First-principles data

[r²SCAN+rVV10] Sc3TiMnP5 in R-3m: ΔEf = -1.4 eV per atom